DFT results

Calculations on the 12 Zn atoms in non-crystalline In–Ga–Zn oxide with [In]:[Ga]:[Zn] = 3:2:1 (quenched structure 3, no defects) with r²SCAN (remark: not checked against measurements; a learned potential made the glass) yield an initial-state Zn 1s core-level shift (CLS) from the mean binding energy of all Zn sites, averaged over the 9 with 4 O nearest neighbours of 0.05 eV and an initial-state Zn 1s core-level shift (CLS) from the mean binding energy of all Zn sites, averaged over the 3 with 5 O nearest neighbours of -0.14 eV.
With r²SCAN, we obtain for the 60 Zn atoms in indium zinc oxide (amorphous, 1 In per 5 Zn) (quenched structure 4, no defects) (remark: not checked against measurements; a learned potential made the glass) an initial-state Zn 1s core-level shift (CLS) from the mean binding energy of all Zn sites, averaged over the 50 with 4 O nearest neighbours of 0.02 eV and an initial-state Zn 1s core-level shift (CLS) from the mean binding energy of all Zn sites, averaged over the 9 with 5 O nearest neighbours of -0.23 eV.